[r2SCAN meta-GGA] an O vacancy with added Cl near the interface of amorphous Al2O3 on bixbyite In2O3(001), 1.2 Å into the amorphous Al2O3 from interface 1 (remark: one site in one model; a lower structure may be missing; not checked against measurements): reaction energy ΔE for passivation with a reservoir of Cl₂ molecules and the Fermi level in the middle of the bixbyite In₂O₃ band gap (exothermic if ΔE < 0) = -1.23 eV, passivation reaction energy (negative if exothermic) from HCl, releasing 1/2 H2 (Fermi level at mid-gap of bixbyite In2O3) = -0.26 eV
[ωB97M-V/C-PCM//B3LYP-D4] aqueous cleavage of the Si-Ge bond of Si(OSiH3)3-GeH3 (a cluster model of SiGe under its native oxide) by F⁻, 3 further explicit waters, etchant at 1 mol/L, associative path (remark: this method missed its lab check): Gibbs free energy of association of the separated reactants into the reactant complex at 25 °C = 50.9 kJ/mol, ΔG(INT1, adduct) at 25 °C relative to separated reactants = 21.0 kJ/mol, ΔG of TS2 vs. separated reactants (Si–Ge cleavage, 25 °C) = 38.2 kJ/mol, relative Gibbs energy ΔG of INT2 (bond cleaved, incoming group bound to the central atom, 25 °C, separated reactants as zero) = 15.1 kJ/mol, ΔG(TS3, Si–O formation) vs. separated reactants at 25 °C = 29.0 kJ/mol, Gibbs free energy of intermediate 3 (bond cleaved, new group on the central atom) relative to the separated reactants at 25 °C = 28.2 kJ/mol
[ωB97M-V//ωB97X-D3(BJ)] the gas-phase dissociative electron attachment e⁻ + NHCl2 → NHCl⁻ + Cl (remark: not checked against measurements): thermochemical threshold at 0 K = 0.80 eV
[scalar-relativistic r2SCAN] isolated neutral N–Mg diatomic system, lowest electronic state found: energy of the second-lowest electron configuration found relative to the lowest at r = 1.4 Å = 0.38 eV, energy of the second-lowest electron configuration found relative to the lowest at r = 1.5 Å = 0.56 eV, energy of the second-lowest electron configuration found relative to the lowest at r = 1.6 Å = 0.57 eV, energy of the second-lowest electron configuration found relative to the lowest at r = 2 Å = 0.85 eV
[r2SCAN+rVV10] HfO₂:Sm (Pca2₁, 12.5% cation-site substitution, 3.12% of O sites vacant for charge balance), stress-free, one quasi-random Hf28Sm4O62 cell, uniform polarization reversal with oxygen crossing the cation planes, through Pbcm (remark: not checked against measurements): activation barrier for ferroelectric switching = 176.5 meV per formula unit, energy of the switched state relative to the initial state, with the dopant sites unchanged = 27.9 meV per formula unit, half of the polarisation reversal 2P_s along the c-axis = 69.1 μC/cm²
[LC-ωPBE-D3(BJ)/SMD//B3LYP-D4 with no outer waters] the aqueous equilibrium [Ga(H2O)6]³⁺ + NCS⁻ ⇌ [Ga(NCS)(H2O)5]²⁺ + H2O, ligand, in any protonation state: thiocyanate (remark: the same calculation in ωB97M-V/SMD missed its lab check; the method's mean absolute error on like measurements is 8.8 log units): binding constant expressed as log10 K at 25 °C = 10.0
[HSE06 hybrid DFT] an O vacancy with added Cl near the interface of amorphous Al2O3 on amorphous InGaZnO4, 0.2 Å into the amorphous InGaZnO4 from interface 1 (remark: one site in one model; a lower structure may be missing; not checked against measurements): binding energy with respect to atomic Cl (positive = exothermic binding) at EF = EV of amorphous InGaZnO₄ = 0.17 eV, energy gain on capture of a free Cl atom (positive if bound), Fermi level at the centre of the a-InGaZnO₄ gap = 1.48 eV, detachment energy of chlorine as a free atom when the Fermi level lies at the conduction band edge of amorphous InGaZnO₄ = 2.79 eV
[r2SCAN+rVV10//rev-vdW-DF2] cubic CoP₃ (space group Im3̄) (remark: not checked against measurements): formation energy from the elements (from solid Co and black phosphorus) = -0.53 eV atom⁻¹
[r2SCAN meta-GGA] amorphous InGaZnO4 of low density (5.53 g/cm³), Ga atom (bonded to 4 O; 3.60 Å from the defect) at interstitial H (charge +1; as a hydroxyl; nearest metals Zn at 2.5 Å, Zn at 2.5 Å, In at 2.8 Å, Zn at 3.4 Å and In at 3.5 Å) (remark: not checked against measurements; a learned potential made the glass; without the cell's charged background, about 0.2 eV higher per unit of positive charge; with the core hole its sign may differ): initial-state Ga 1s binding energy relative to the average for gallium in the defect-free film = 0.28 eV, ΔEB(Ga 1s, initial state) with respect to the same site in the defect-free cell = 0.09 eV
[r2SCAN+rVV10] XeF₂ on Ir(111) precovered with 0.25 ML O in fcc sites, (2×2) cell, coverage 0.98 per nm², intact (remark: not checked against measurements; at best metastable, as a reacted form is lower in r2SCAN+rVV10): adsorption energy (negative if bound) = -0.47 eV
[RPBE//rev-vdW-DF2] cyclo[CH₂CH₂CH₂CH₂CH₂CH]* → cyclo[CH₂CH₂CH₂CH₂CHCH]* + H* on Rh(211): activation energy from the adsorbed reactant = 0.33 eV
[r2SCAN+rVV10 with HSE06 band edges] zinc-blende InAs, H_As (remark: a charge may not be stable; a lower state may be missing; a further charge may be stable; this method missed its lab check): highest stable charge q = 2 e